Relaxed structures from a DFT study of CH3CH2OH adsorbed on Ru(0001) precovered with 0.6 cymene per nm²

They can include metastable forms and reference structures, such as a clean host or a free molecule. Learned potentials proposed many of the starting structures, and made any amorphous part.

A slab (C12H20ORu100), relaxed in rev-vdW-DF2 with the first 50 atoms held:
133
Lattice="13.5531 0 0 -6.7765 11.7373 0 0 0 25" pbc="T T F"
Ru 0 1.565 6
Ru 2.711 1.565 6
Ru 5.421 1.565 6
Ru 8.132 1.565 6
Ru 10.842 1.565 6
Ru -1.355 3.912 6
Ru 1.355 3.912 6
Ru 4.066 3.912 6
Ru 6.777 3.912 6
Ru 9.487 3.912 6
Ru -2.711 6.26 6
Ru 0 6.26 6
Ru 2.711 6.26 6
Ru 5.421 6.26 6
Ru 8.132 6.26 6
Ru -4.066 8.607 6
Ru -1.355 8.607 6
Ru 1.355 8.607 6
Ru 4.066 8.607 6
Ru 6.776 8.607 6
Ru -5.421 10.955 6
Ru -2.711 10.955 6
Ru 0 10.955 6
Ru 2.711 10.955 6
Ru 5.421 10.955 6
Ru 1.355 0.782 8.138
Ru 4.066 0.782 8.138
Ru 6.777 0.782 8.138
Ru 9.487 0.782 8.138
Ru 12.198 0.782 8.138
Ru 0 3.13 8.138
Ru 2.711 3.13 8.138
Ru 5.421 3.13 8.138
Ru 8.132 3.13 8.138
Ru 10.843 3.13 8.138
Ru -1.355 5.477 8.138
Ru 1.355 5.477 8.138
Ru 4.066 5.477 8.138
Ru 6.777 5.477 8.138
Ru 9.487 5.477 8.138
Ru -2.711 7.825 8.138
Ru 0 7.825 8.138
Ru 2.711 7.825 8.138
Ru 5.421 7.825 8.138
Ru 8.132 7.825 8.138
Ru -4.066 10.172 8.138
Ru -1.355 10.172 8.138
Ru 1.355 10.172 8.138
Ru 4.066 10.172 8.138
Ru 6.777 10.172 8.138
Ru -0.003 1.567 10.265
Ru 2.715 1.565 10.273
Ru 5.415 1.568 10.275
Ru 8.13 1.565 10.27
Ru 10.843 1.563 10.273
Ru -1.359 3.91 10.27
Ru 1.355 3.915 10.276
Ru 4.066 3.915 10.252
Ru 6.774 3.915 10.274
Ru 9.491 3.912 10.286
Ru -2.715 6.261 10.28
Ru -0.007 6.264 10.284
Ru 2.706 6.265 10.275
Ru 5.419 6.252 10.286
Ru 8.131 6.259 10.292
Ru -4.069 8.607 10.267
Ru -1.357 8.612 10.273
Ru 1.355 8.611 10.273
Ru 4.059 8.609 10.265
Ru 6.774 8.608 10.273
Ru -5.425 10.957 10.274
Ru -2.711 10.957 10.283
Ru 0.002 10.96 10.281
Ru 2.713 10.956 10.272
Ru 5.418 10.955 10.274
Ru 6.804 0.748 12.338
Ru 1.321 0.759 12.329
Ru 9.499 0.768 12.334
Ru 12.198 0.785 12.343
Ru -0.029 3.115 12.33
Ru 8.17 3.096 12.329
Ru 10.867 3.107 12.335
Ru -1.345 5.476 12.325
Ru 1.305 5.507 12.341
Ru 6.791 5.503 12.344
Ru -0.004 7.841 12.335
Ru 8.115 7.845 12.333
Ru -2.705 7.852 12.327
Ru 2.709 7.865 12.333
Ru 5.426 7.854 12.331
Ru -4.07 10.173 12.342
Ru -1.354 10.173 12.341
Ru 1.358 10.166 12.341
Ru 4.068 10.171 12.342
Ru 6.78 10.17 12.34
Ru 4.057 0.735 12.356
Ru 2.684 3.121 12.358
Ru 5.479 3.119 12.438
Ru 4.059 5.504 12.394
Ru 9.505 5.474 12.386
C 4.085 2.4 14.362
H 8.206 3.15 14.532
C 2.901 3.234 14.499
C 5.541 4.365 14.472
H 3.945 1.328 14.602
C 5.421 2.931 14.575
C 3.068 4.666 14.617
C 4.375 5.234 14.561
H 0.976 5.335 14.63
H 9.128 6.605 14.623
H 6.576 1.126 14.698
O 9.444 5.675 14.704
H 6.502 4.819 14.757
H 2.007 2.785 14.944
H -2.058 6.073 14.872
H 4.522 6.236 14.973
H 11.047 3.583 15.076
C 1.933 5.469 15.19
H 2.16 6.542 15.227
C 6.439 2.059 15.303
C 7.797 2.718 15.477
C -2.881 5.67 15.496
H 8.541 1.989 15.826
C 10.966 4.26 15.945
H 7.751 3.552 16.197
H 1.715 5.11 16.214
H -3.031 6.348 16.352
H -1.62 4.237 16.471
H 4.964 1.051 16.588
H 10.189 3.878 16.621
C 5.896 1.628 16.676
H 6.634 0.999 17.195
H 5.694 2.511 17.303

A slab (C12H20ORu100), relaxed in rev-vdW-DF2 with the first 50 atoms held:
133
Lattice="13.5531 0 0 -6.7765 11.7373 0 0 0 25" pbc="T T F"
Ru 0 1.565 6
Ru 2.711 1.565 6
Ru 5.421 1.565 6
Ru 8.132 1.565 6
Ru 10.842 1.565 6
Ru -1.355 3.912 6
Ru 1.355 3.912 6
Ru 4.066 3.912 6
Ru 6.777 3.912 6
Ru 9.487 3.912 6
Ru -2.711 6.26 6
Ru 0 6.26 6
Ru 2.711 6.26 6
Ru 5.421 6.26 6
Ru 8.132 6.26 6
Ru -4.066 8.607 6
Ru -1.355 8.607 6
Ru 1.355 8.607 6
Ru 4.066 8.607 6
Ru 6.776 8.607 6
Ru -5.421 10.955 6
Ru -2.711 10.955 6
Ru 0 10.955 6
Ru 2.711 10.955 6
Ru 5.421 10.955 6
Ru 1.355 0.782 8.138
Ru 4.066 0.782 8.138
Ru 6.777 0.782 8.138
Ru 9.487 0.782 8.138
Ru 12.198 0.782 8.138
Ru 0 3.13 8.138
Ru 2.711 3.13 8.138
Ru 5.421 3.13 8.138
Ru 8.132 3.13 8.138
Ru 10.843 3.13 8.138
Ru -1.355 5.477 8.138
Ru 1.355 5.477 8.138
Ru 4.066 5.477 8.138
Ru 6.777 5.477 8.138
Ru 9.487 5.477 8.138
Ru -2.711 7.825 8.138
Ru 0 7.825 8.138
Ru 2.711 7.825 8.138
Ru 5.421 7.825 8.138
Ru 8.132 7.825 8.138
Ru -4.066 10.172 8.138
Ru -1.355 10.172 8.138
Ru 1.355 10.172 8.138
Ru 4.066 10.172 8.138
Ru 6.777 10.172 8.138
Ru 5.418 6.262 10.247
Ru -0.003 1.568 10.282
Ru 2.706 1.567 10.269
Ru 5.421 1.565 10.284
Ru 8.132 1.568 10.278
Ru 10.843 1.568 10.268
Ru -1.356 3.911 10.279
Ru 1.351 3.917 10.273
Ru 4.07 3.914 10.274
Ru 6.773 3.914 10.275
Ru 9.485 3.912 10.266
Ru -2.711 6.258 10.28
Ru -0.003 6.259 10.268
Ru 2.705 6.256 10.283
Ru 8.128 6.264 10.275
Ru -4.068 8.608 10.284
Ru -1.358 8.608 10.276
Ru 1.35 8.612 10.284
Ru 4.067 8.61 10.279
Ru 6.777 8.603 10.275
Ru -5.422 10.956 10.273
Ru -2.712 10.954 10.273
Ru 0 10.957 10.276
Ru 2.709 10.955 10.272
Ru 5.416 10.959 10.271
Ru 1.372 0.765 12.332
Ru 4.058 0.791 12.342
Ru 6.783 0.786 12.342
Ru 9.487 0.779 12.344
Ru 12.187 0.762 12.336
Ru 2.706 3.099 12.323
Ru 8.162 3.098 12.331
Ru 10.823 3.13 12.333
Ru -1.361 5.5 12.335
Ru 1.322 5.472 12.325
Ru 9.525 5.469 12.327
Ru -2.709 7.817 12.342
Ru -0.023 7.823 12.336
Ru -4.073 10.174 12.341
Ru -1.356 10.172 12.34
Ru 1.345 10.194 12.337
Ru 4.066 10.219 12.331
Ru 6.785 10.21 12.331
Ru -0.007 3.129 12.389
Ru 5.422 3.079 12.354
Ru 4.036 5.456 12.364
Ru 6.817 5.453 12.407
Ru 2.666 7.849 12.364
Ru 8.176 7.849 12.356
Ru 5.425 7.861 12.364
H 2.303 8.067 14.201
C 5.515 4.803 14.414
C 6.727 6.924 14.411
C 4.25 5.507 14.525
C 6.781 5.485 14.549
C 5.479 7.657 14.525
H 1.031 2.489 14.602
C 4.227 6.946 14.604
O 0.216 3.039 14.68
H 5.499 3.734 14.689
H 7.641 7.48 14.685
H 11.137 3.546 14.882
H 3.413 4.941 14.936
H 5.544 8.665 14.933
H 12.469 1.424 15.006
H 7.999 3.765 15.048
H 8.883 5.314 15.041
C 2.969 7.664 15.07
H 1.621 5.931 15.191
H 3.788 9.695 15.242
C 7.919 4.838 15.294
C -0.743 2.34 15.528
C 11.656 3.266 15.818
C 1.981 6.764 15.817
C 3.247 8.953 15.85
H 1.097 7.352 16.102
H 2.292 9.415 16.142
H -1.554 4.191 16.305
H 7.765 4.931 16.386
H -0.216 2.046 16.451
H 10.926 2.763 16.469
H 2.439 6.353 16.73
H 3.828 8.741 16.762

A slab (C12H20ORu100), relaxed in rev-vdW-DF2 with the first 50 atoms held:
133
Lattice="13.5531 0 0 -6.7765 11.7373 0 0 0 25" pbc="T T F"
Ru 0 1.565 6
Ru 2.711 1.565 6
Ru 5.421 1.565 6
Ru 8.132 1.565 6
Ru 10.842 1.565 6
Ru -1.355 3.912 6
Ru 1.355 3.912 6
Ru 4.066 3.912 6
Ru 6.777 3.912 6
Ru 9.487 3.912 6
Ru -2.711 6.26 6
Ru 0 6.26 6
Ru 2.711 6.26 6
Ru 5.421 6.26 6
Ru 8.132 6.26 6
Ru -4.066 8.607 6
Ru -1.355 8.607 6
Ru 1.355 8.607 6
Ru 4.066 8.607 6
Ru 6.776 8.607 6
Ru -5.421 10.955 6
Ru -2.711 10.955 6
Ru 0 10.955 6
Ru 2.711 10.955 6
Ru 5.421 10.955 6
Ru 1.355 0.782 8.138
Ru 4.066 0.782 8.138
Ru 6.777 0.782 8.138
Ru 9.487 0.782 8.138
Ru 12.198 0.782 8.138
Ru 0 3.13 8.138
Ru 2.711 3.13 8.138
Ru 5.421 3.13 8.138
Ru 8.132 3.13 8.138
Ru 10.843 3.13 8.138
Ru -1.355 5.477 8.138
Ru 1.355 5.477 8.138
Ru 4.066 5.477 8.138
Ru 6.777 5.477 8.138
Ru 9.487 5.477 8.138
Ru -2.711 7.825 8.138
Ru 0 7.825 8.138
Ru 2.711 7.825 8.138
Ru 5.421 7.825 8.138
Ru 8.132 7.825 8.138
Ru -4.066 10.172 8.138
Ru -1.355 10.172 8.138
Ru 1.355 10.172 8.138
Ru 4.066 10.172 8.138
Ru 6.777 10.172 8.138
Ru 0.002 1.567 10.274
Ru 2.712 1.567 10.253
Ru 5.413 1.564 10.283
Ru 8.13 1.563 10.28
Ru 10.84 1.564 10.278
Ru -1.359 3.912 10.277
Ru 1.356 3.908 10.275
Ru 4.066 3.908 10.277
Ru 6.776 3.909 10.276
Ru 9.487 3.91 10.281
Ru -2.708 6.26 10.278
Ru 0.004 6.259 10.284
Ru 2.706 6.263 10.266
Ru 5.424 6.263 10.275
Ru 8.133 6.256 10.283
Ru -4.065 8.601 10.276
Ru -1.355 8.607 10.277
Ru 1.358 8.609 10.271
Ru 4.06 8.61 10.268
Ru 6.774 8.608 10.277
Ru -5.42 10.954 10.276
Ru -2.71 10.951 10.276
Ru -0.002 10.953 10.266
Ru 2.711 10.953 10.273
Ru 5.418 10.953 10.264
Ru 6.807 0.773 12.335
Ru 9.487 0.779 12.341
Ru 12.161 0.769 12.331
Ru 8.118 3.108 12.334
Ru 10.854 3.103 12.333
Ru -1.327 5.477 12.332
Ru 1.339 5.517 12.338
Ru 4.078 5.524 12.331
Ru 6.756 5.486 12.33
Ru -2.688 7.833 12.329
Ru 0 7.833 12.342
Ru 2.706 7.839 12.334
Ru 5.429 7.834 12.337
Ru 8.102 7.835 12.329
Ru -4.066 10.112 12.348
Ru -1.319 10.149 12.333
Ru 1.351 10.174 12.341
Ru 4.069 10.171 12.341
Ru 6.745 10.154 12.329
Ru 1.337 0.764 12.357
Ru 4.086 0.764 12.389
Ru -0.046 3.148 12.354
Ru 2.728 3.188 12.436
Ru 5.463 3.154 12.352
Ru 9.495 5.473 12.381
C 1.426 2.353 14.362
C 1.534 0.908 14.499
C 3.859 2.591 14.463
H 4.167 5.527 14.548
C 2.847 0.317 14.613
C 4.007 1.146 14.556
H 0.434 2.781 14.605
C 2.567 3.227 14.576
H 8.423 5.961 14.63
H -4.398 9.905 14.58
H 4.745 3.181 14.74
H 1.608 5.139 14.737
O 9.312 5.539 14.664
H 0.69 0.371 14.944
H -1.583 5.261 14.923
H -3.082 7.269 14.931
H 4.943 0.759 14.967
H -2.776 10.324 15.231
C -3.818 10.661 15.168
C 2.346 4.538 15.326
C 3.606 5.373 15.499
C -3.358 6.352 15.492
C -2.136 5.54 15.84
H 3.359 6.377 15.872
H 4.312 4.902 16.203
H -4.273 10.631 16.175
H -2.41 4.616 16.369
H 9.632 6.645 16.393
H -1.458 6.135 16.47
H 0.747 3.751 16.619
C 1.715 4.265 16.703
H 1.551 5.212 17.24
H 2.384 3.638 17.315

A slab (C12H20ORu100), relaxed in rev-vdW-DF2 with the first 50 atoms held:
133
Lattice="13.5531 0 0 -6.7765 11.7373 0 0 0 25" pbc="T T F"
Ru 0 1.565 6
Ru 2.711 1.565 6
Ru 5.421 1.565 6
Ru 8.132 1.565 6
Ru 10.842 1.565 6
Ru -1.355 3.912 6
Ru 1.355 3.912 6
Ru 4.066 3.912 6
Ru 6.777 3.912 6
Ru 9.487 3.912 6
Ru -2.711 6.26 6
Ru 0 6.26 6
Ru 2.711 6.26 6
Ru 5.421 6.26 6
Ru 8.132 6.26 6
Ru -4.066 8.607 6
Ru -1.355 8.607 6
Ru 1.355 8.607 6
Ru 4.066 8.607 6
Ru 6.776 8.607 6
Ru -5.421 10.955 6
Ru -2.711 10.955 6
Ru 0 10.955 6
Ru 2.711 10.955 6
Ru 5.421 10.955 6
Ru 1.355 0.782 8.138
Ru 4.066 0.782 8.138
Ru 6.777 0.782 8.138
Ru 9.487 0.782 8.138
Ru 12.198 0.782 8.138
Ru 0 3.13 8.138
Ru 2.711 3.13 8.138
Ru 5.421 3.13 8.138
Ru 8.132 3.13 8.138
Ru 10.843 3.13 8.138
Ru -1.355 5.477 8.138
Ru 1.355 5.477 8.138
Ru 4.066 5.477 8.138
Ru 6.777 5.477 8.138
Ru 9.487 5.477 8.138
Ru -2.711 7.825 8.138
Ru 0 7.825 8.138
Ru 2.711 7.825 8.138
Ru 5.421 7.825 8.138
Ru 8.132 7.825 8.138
Ru -4.066 10.172 8.138
Ru -1.355 10.172 8.138
Ru 1.355 10.172 8.138
Ru 4.066 10.172 8.138
Ru 6.777 10.172 8.138
Ru -1.358 8.61 10.248
Ru -0.001 1.568 10.284
Ru 2.709 1.568 10.266
Ru 5.417 1.566 10.268
Ru 8.129 1.566 10.276
Ru 10.839 1.567 10.268
Ru -1.359 3.912 10.289
Ru 1.357 3.916 10.282
Ru 4.068 3.914 10.27
Ru 6.775 3.915 10.274
Ru 9.484 3.911 10.277
Ru -2.706 6.262 10.28
Ru -0.003 6.26 10.27
Ru 2.708 6.26 10.268
Ru 5.422 6.258 10.271
Ru 8.126 6.264 10.267
Ru -4.07 8.605 10.278
Ru 1.352 8.611 10.276
Ru 4.065 8.604 10.278
Ru 6.774 8.606 10.271
Ru -5.427 10.959 10.284
Ru -2.709 10.957 10.279
Ru 0 10.951 10.277
Ru 2.708 10.955 10.285
Ru 5.418 10.956 10.278
Ru 1.361 0.789 12.329
Ru 4.062 0.829 12.333
Ru 6.782 0.818 12.333
Ru 9.481 0.783 12.342
Ru 12.187 0.762 12.332
Ru 2.736 3.125 12.335
Ru 5.419 3.128 12.342
Ru 8.133 3.128 12.342
Ru 10.814 3.14 12.334
Ru -1.371 5.45 12.347
Ru 1.405 5.465 12.323
Ru 4.072 5.474 12.338
Ru 6.776 5.477 12.342
Ru 9.456 5.453 12.33
Ru 2.752 7.812 12.33
Ru 5.423 7.825 12.342
Ru 8.091 7.801 12.33
Ru 4.067 10.167 12.342
Ru 6.754 10.172 12.336
Ru -0.004 3.13 12.378
Ru -2.743 7.805 12.367
Ru 0.043 7.798 12.414
Ru -4.11 10.198 12.36
Ru -1.353 10.205 12.365
Ru 1.399 10.194 12.355
H -4.445 10.404 14.218
C -1.251 7.115 14.406
C -0.048 9.242 14.418
C -2.519 7.814 14.53
C -1.301 9.971 14.524
O 0.15 3.212 14.647
C 0.012 7.805 14.555
C -2.549 9.251 14.613
H 1.073 2.872 14.697
H -1.261 6.045 14.679
H 0.862 9.802 14.693
H -3.353 7.241 14.935
H -1.24 10.977 14.939
H 1.228 6.081 15.046
H -0.701 1.349 15.092
H 2.114 7.628 15.052
H 8.395 8.23 15.136
C -3.808 9.963 15.085
H 3.786 0.25 15.333
H 11.832 2.79 15.329
C 1.148 7.154 15.297
C -0.71 2.384 15.482
C -4.813 9.049 15.789
C -3.526 11.22 15.914
H 7.847 9.63 16.064
H -4.481 11.664 16.232
H 0.991 7.24 16.389
H -4.379 8.617 16.705
H -2.939 10.975 16.813
C -0.271 2.454 16.929
H 0.747 2.053 17.055
H -0.285 3.489 17.297
H -0.949 1.851 17.552
